Simulation summary

According to HSE06, Pt in an interstitial position in gallium arsenide (charge +1, spin 1/2, about C1 symmetry, nucleus: Ga with 3 As at 2.40 to 2.57 Å and 1 Pt at 2.43 Å, 3.0 Å from the atom with the most spin) has a net spin on the atom (in its Voronoi cell) of 0.019 electrons, a net s spin on the atom (in its PAW sphere) of 0.003 electrons, a net p spin on the atom (in its PAW sphere) of 0.005 electrons and a net d spin on the atom (in its PAW sphere) of 0.001 electrons.
According to r²SCAN+rVV10 with HSE06 band edges, Li on Cd's site in Mg3CdTe4 in P-43m (an ordered alloy) (remark: a further charge may be stable; this method missed its lab check) has a highest stable charge of 0.00 e and a lowest stable charge of -1 e.
At the r²SCAN+rVV10 level, a neutral Bi atom on Sb's site in bare GaSb(110) surface (1.58 nm² surface cell) shows a Bader charge of the Bi atom (in the top atomic layer) of -0.17 e, a Bader charge of the Bi atom (in the second atomic layer) of -0.29 e, a Bader charge of the Bi atom (in the third atomic layer) of -0.29 e, a Bader charge of the Bi atom (in the fourth atomic layer) of -0.29 e and a Bader charge of the Bi atom (in the sixth atomic layer) of -0.29 e.
According to harmonic transition-state theory on r²SCAN+rVV10//rev-vdW-DF2, the reaction Ru(CH2CHCHCH2)(PhEt)* → Ru(PhEt)* + CH2CHCHCH2* on Ru(0001) precovered with 5.0 O per nm² (1.59 nm² cell, PhEt: ethylbenzene) (remark: the same calculation in rev-vdW-DF2 missed its lab check on clean surfaces' barriers; the barrier may be far too high, as the path may not begin at the reactant's lowest pose; DFT didn't follow the whole path; may be too fast, as any rise to the separated fragments isn't counted) has a log10 of the reaction probability per collision from the gas (300 °C, if the layer doesn't block it) of 0.0.
At the HSE06 on r²SCAN geometries level, a Zn atom (bonded to 4 O; to 5 O without the defect; 2.76 Å from the defect) at interstitial H (charge -1; as a hydroxyl; nearest metals Zn at 2.6 Å, Zn at 2.6 Å, Zn at 2.6 Å, Ga at 2.6 Å and Zn at 2.8 Å) in amorphous In-Ga-Zn oxide (In:Ga:Zn = 1:3:6) (remark: such values missed their lab check; a learned potential made the glass; it may ionize in a larger cell; metals trap two of the electrons, and in HSE06 such forms are almost never as stable as charge +1; includes a lasting rearrangement of the glass; the sign means little, as η is near 1) shows a quadrupole coupling C_Q of ⁶⁷Zn of 21.3 MHz.
At the r²SCAN+rVV10 level, the reaction Ti-O + H2S → Ti-SH + H-O of one molecule with one Ti-O bond in amorphous phase of TiO2 (for cleavage of one 1.88 Å bond selected for a low transition-state energy, where the attacked Ti has 6 O neighbors and the departing O has 3 Ti neighbors, with angles of 94° and 131° to the bond at that O) (remark: a learned potential made the glass; the attacked bond doesn't fully break; a higher saddle may lie on the way) shows a computed gap of the cell at Γ (at the transition state) of 2.27 eV.
According to ωB97M-V//ωB97X-D3(BJ), loss of the acac ligand from gas-phase Mg(OH)(acac) to give Mg(OH) (acac: acetylacetonato) (remark: not checked against measurements) has a bond dissociation energy at 0 K of 5.20 eV.
According to r²SCAN+rVV10 with HSE06 band edges, a Ca atom occupying an In lattice site in indium antimonide (remark: this method missed its lab check) has a highest stable charge of 0.00 e and a lowest stable charge of -1 e.
At the HSE06 level, C on O's site next to Si on Zr's site in monoclinic ZrO2 in P21/c (charge -1, spin 1/2, on the O site with 4 Zr at a mean 2.21 Å, about C1 symmetry, nucleus: Zr with 6 O at 2.04 to 2.30 Å and 1 C at 2.38 Å, 2.38 Å from the atom with the most spin) (remark: this charge is never the stable one; the isotropic part is numerically unsure by about 3 MHz; the isotropic part lacks core polarization) shows a principal ⁹¹Zr hyperfine value (smallest in size) of -51.0 MHz, a principal ⁹¹Zr hyperfine value (middle in size) of -52.8 MHz and a principal ⁹¹Zr hyperfine value (largest in size) of -84.9 MHz.
According to PBEsol, the band of the skeletal bend at CH bonded to two C and Ir (the 4th highest in wavenumber of 4 such; 2 modes per cell) at the reacting site after the step RuCp2 → Ru(C5H5)* + C5H5* on Ir(111) with fcc-site O at one-quarter-monolayer coverage in a (2×2) arrangement (cell area 1.0 nm²) (remark: not checked against measurements; the product may have lower forms) has an infrared intensity (per cell, field normal to the surface) of 0.0 km/mol.
According to rev-vdW-DF2//r²SCAN+rVV10, the reaction O-H* + AlEt3 → O-AlEt2* + C2H6 (first ligand exchange) on hydroxylated monoclinic-phase HfO2(001) at 7.6 bridging OH per nm² (1.06 nm² supercell) (remark: not checked against measurements) has an adsorption energy before reaction (negative if bound) of -1.65 eV, a reaction energy (from the separated reactants to the separated products) of -2.23 eV, a reaction energy (from the separated reactants to the separated products, at the best site found) of -3.18 eV, a reaction energy (from the separated reactants to the adsorbed products, before desorption) of -2.45 eV and a desorption energy of the gaseous product of 0.22 eV.
According to HSE06+D3(BJ), V_S near the a-HfO2/1L-MoS2 interface (1.5 Å into the 2D MoS2 monolayer from interface 2, 3 Mo nearest neighbours) (remark: one site in one model; a broken-symmetry spin state; this method missed its lab check) has a mass-weighted displacement ΔQ between the charge states (0/-1) of 1.7 amu^½ Å.
According to ωB97M-V/C-PCM//B3LYP-D4 with no outer waters, the complexation reaction [Ga(C2H8N2)2(H2O)2]³⁺ + C2H8N2 = [Ga(C2H8N2)3]³⁺ + 2 H2O in water (ligand, in any protonation state: ethylenediamine) (remark: the same calculation in ωB97M-V/SMD missed its lab check) has a log10 of the binding constant at 25 °C of 17.5.
According to HSE06-D3(BJ)//r²SCAN+rVV10, the reaction Si-H* + Sb(OEt)3 → Si-Sb(OEt)2* + EtOH (ligand exchange on a hydrogen-ended surface) on Si(100)-(2×1):H, one H per surface dimer atom (1.18 nm² surface cell) (remark: not checked against measurements; includes a rearrangement after desorption) has a desorption energy of the gaseous product of -0.47 eV.
At the r²SCAN ΔSCF on r²SCAN+rVV10 geometries level, a C atom (in C3H8N; bonded to 3 H and N; one of 2 alike) of reacted Hf(NEtMe)4 (split into C6H16HfN2 (on O and Si) and 2 × C3H8N (on Si)) on dehydrated a-SiO2 surface carrying free OH groups (1.4 per nm²) alongside strained, exposed Si atoms (surface coverage 0.69 nm⁻²) (remark: not checked against measurements; one small patch, and a learned potential made the glass; the surface is metastable, as it has a lower form; other products may be lower) shows a core-level C 1s binding-energy shift (relative to C bonded to 3 H and N in gaseous Hf(NEtMe)4, a mean over 4 such atoms) of 0.11 eV, an initial-state part of the C 1s shift (relative to C bonded to 3 H and N in gaseous Hf(NEtMe)4, a mean over 4 such atoms) of 0.63 eV and a final-state (screening) part of the C 1s shift (relative to C bonded to 3 H and N in gaseous Hf(NEtMe)4, a mean over 4 such atoms) of -0.52 eV.
At the PBEsol level, an isolated Zr adatom at the A-type step (square microfacet) of Pd(111) (remark: the adatom is metastable, as it's lower once it enters or rearranges the surface) shows an energy at the step's foot relative to the terrace of -1.360 eV.
According to rev-vdW-DF2//r²SCAN+rVV10, the reaction CuCl2* + TMEDA(g) → CuCl2(TMEDA)* (TMEDA = tetramethylethylenediamine) at a top Cu atom (originally bonded to 3 O) on CuO (111) surface, no adsorbates (1.39 nm² surface cell) (remark: not checked against measurements; a state may be metastable; another spin state is close in energy; its electronic state is in doubt; r2SCAN+rVV10 distorts this crystal's cell) has a reaction energy of the ligand's uptake of -1.21 eV.
According to r²SCAN, an O atom (bonded to 1 In, 1 Ga and 1 Zn; 3.48 Å from the defect) at two interstitial H from a split H2 (charge 0; as one H on metal and a hydroxyl; the metals nearest to either H are Zn at 1.7 Å, Zn at 1.7 Å, Zn at 2.3 Å, Ga at 2.4 Å and Ga at 2.6 Å) in reduced-density amorphous InGaZnO4 (ρ = 5.53 g cm⁻³) (remark: such values missed their lab check; a learned potential made the glass) has a quadrupole coupling C_Q of ¹⁷O of 5.60 MHz and a field-gradient asymmetry η of 0.44.
According to HSE06 on r²SCAN geometries, an In atom (neighbours O at 2.06, 2.19, 2.22, 2.24 and 2.25 Å; H at 1.84 Å; nearest metal In at 3.02 Å; 1.84 Å from the defect) at an O vacancy holding two H (charge 0; as two H on metals; the missing O was bonded to 2 In and 2 Zn; nearest metals Zn at 1.9 Å, In at 2.4 Å, Zn at 2.6 Å, In at 2.8 Å and Zn at 3.0 Å) in amorphous In-Zn mixed oxide with a molar In-to-Zn ratio of 1:2 (remark: such values missed their lab check, which had only other elements; a learned potential made the glass) has a quadrupole coupling C_Q of ¹¹⁵In of 166 MHz and a field-gradient asymmetry η of 0.34.
At the LAK on r²SCAN geometries level, an In atom (bonded to 6 O; 2.73 Å from the defect) at interstitial H (charge +1; as a hydroxyl; nearest metals In at 2.5 Å, In at 2.7 Å, In at 2.7 Å, In at 2.8 Å and In at 2.9 Å) in amorphous In-Ga mixed oxide with a molar In-to-Ga ratio of 2:1 (remark: such values missed their lab check, which had only other elements; a learned potential made the glass) shows a quadrupole coupling C_Q of ¹¹⁵In of -244 MHz.
According to r²SCAN+rVV10, α-PbO2-structured TiO2 with 2 Sc_Ti and 1 Mo_Ti substitutions in 16 formula units (stress-free P1 structure, lowest-energy arrangement identified) (remark: not checked against measurements; the α-PbO2-type cell's phonons weren't tested) has a mean bond length of Sc of 2.087 Å, an effective coordination number of Sc of 5.9, a mean bond length of Ti of 1.936 Å, an effective coordination number of Ti of 5.4, a mean bond length of Mo of 1.864 Å and an effective coordination number of Mo of 5.
At the LAK on r²SCAN geometries level, an O atom (bonded to 2 In and 2 Zn; 3.50 Å from the defect) at an O vacancy (charge +2; the missing O was bonded to 1 Ga and 3 Zn; nearest metals Zn at 1.7 Å, Zn at 2.4 Å, Ga at 2.4 Å, Zn at 3.0 Å and Ga at 3.3 Å) in non-crystalline In–Ga–Zn oxide with [In]:[Ga]:[Zn] = 1:1:2 (remark: such values missed their lab check; a learned potential made the glass; includes a lasting rearrangement of the glass) shows a quadrupole coupling C_Q of ¹⁷O of -2.19 MHz.
At the r²SCAN level, a free-standing (100) slab, 2.93 nm thick, of hafnium nitride in Fm-3m, no. 225 (13-atomic-layer-thick film) shows a relaxed interlayer spacing (layers 1 and 2 from the top) of 2.236 Å, a relaxed interlayer spacing (layers 2 and 3 from the top) of 2.257 Å and a relaxed interlayer spacing (layers 3 and 4 from the top) of 2.252 Å.
According to r²SCAN, an O atom (bonded to 3 In and 1 Zn; 3.41 Å from the defect) at an O vacancy holding two H (charge +2; as one H on metal and a hydroxyl; the missing O was bonded to 4 In; nearest metals In at 1.9 Å, In at 2.0 Å, In at 2.4 Å, In at 2.6 Å and In at 3.3 Å) in amorphous In-Zn mixed oxide with a molar In-to-Zn ratio of 2:1 (remark: not checked against measurements; a learned potential made the glass; includes a lasting rearrangement of the glass; without the cell's charged background, about 0.2 eV higher per unit of positive charge; with the core hole its sign may differ) has an initial-state O 1s binding-energy shift (relative to its element's mean in the defect-free film) of 0.61 eV and an initial-state O 1s binding-energy shift (relative to the same atom without the defect) of 0.09 eV.
At the rev-vdW-DF2 level, the dissociation of adsorbed CH2N into adsorbed CH2 and N on the Co/Si-terminated CoSi2(110) surface (remark: this method missed its lab check) shows an activation barrier from the adsorbed reactant of 1.30 eV.
At the BEEF-vdW on rescaled rev-vdW-DF2 geometries level, the NiSi(010) slab with one Sb atom substituted at the Si site 1.6 Å below its Ni/Si-terminated surface (axis convention b < a < c) (remark: the same calculation in rev-vdW-DF2 missed its lab check on pure metals; metastable, as a structure with a displaced host atom lies lower) shows a substitution energy (Sb taken from gaseous SbH3 minus 3/2 H2, Si returned to solid Si) of 0.06 eV and a segregation energy (from the like site 5.0 Å deep, negative if this site is favored) of -0.14 eV.
At the r²SCAN molecular dynamics level, a primary knock-on carbon atom in silicon carbide in P63mc, no. 186 (polytype 4H, site: one of the inequivalent positions, coordination: 4 Si, cell: 192 atoms at 0 K, recoil direction: [-1 0.52 0.48 0.73], angle to bonded-neighbor direction: 45°, impact parameter: 0.9 Å to Si lying 4.3 Å ahead) (remark: not checked against measurements; from the kinematics of one head-on collision with a free atom) shows a minimum H ion energy to give the threshold recoil (for any lasting damage) of 91.0 eV, a minimum He ion energy to give the threshold recoil (for any lasting damage) of 34.7 eV, a minimum B ion energy to give the threshold recoil (for any lasting damage) of 26.1 eV, a minimum F ion energy to give the threshold recoil (for any lasting damage) of 27.4 eV, a minimum Ar ion energy to give the threshold recoil (for any lasting damage) of 36.6 eV and a minimum As ion energy to give the threshold recoil (for any lasting damage) of 54.6 eV.
At the r²SCAN level, amorphous gallium zinc oxide (2:1 Ga:Zn) with one O replaced by F (charge state +1, ionic F⁻ with neighbours Ga 1.87 Å, Ga 2.07 Å, Zn 2.42 Å) (remark: a learned potential made the glass) shows a highest harmonic wavenumber of the defect's atoms, with the host held of 478 cm-1 and a Bader charge of that F of -0.79 e.
According to r²SCAN with semicore states, a Ga atom (bonded to 5 O at 1.89 to 2.19 Å) in amorphous In-Ga mixed oxide with a molar In-to-Ga ratio of 1:1 (non-defective cell, melt-quench realization 8) (remark: such values missed their lab check; a learned potential made the glass) has a quadrupole coupling C_Q of ⁷¹Ga of -22.3 MHz.
According to rev-vdW-DF2, SiHI3 adsorbed on the TiSi2 (131) facet terminated by silicon and titanium (C54 structure, a axis shortest, c axis longest) (remark: this method missed its lab check on binding energies; some starts fell apart, so it may be short-lived) has a harmonic free energy of adsorption at 10 Pa (200 °C) of -1.65 eV, a harmonic free energy of adsorption at 10 Pa (300 °C) of -1.39 eV and a harmonic free energy of adsorption at 10 Pa (400 °C) of -1.13 eV.
At the r²SCAN+rVV10 level, one H2 molecule in amorphous GeSe (remark: not checked against measurements; a learned potential made the glass) shows a solution energy at the lowest site (from the free gas, negative if bound, median over 5 cells) of -0.01 eV and a solution energy at the lowest site with zero-point energy (from the free gas, negative if bound, median over 5 cells) of 0.06 eV.
According to LC-ωPBE-D3(BJ)/SMD//B3LYP-D4, the Si(CH3)2(NH2)-NHSiH3 + 2 HF reaction (aqueous, Si-N cleavage, SiCN cluster model) (associative route in 1 M pre-associated etchant with 3 extra explicit solvent waters) (remark: this method missed its lab check; ωB97M-V's Si-N barriers are far below those from measured etch rates) has a Gibbs energy barrier at 25 °C (largest rise from the reactants or any minimum reached first) of 35.1 kJ/mol and a log10 of the Eyring rate per bond in s⁻¹ (25 °C, 1 mol/L of preassociated etchant) of 6.6.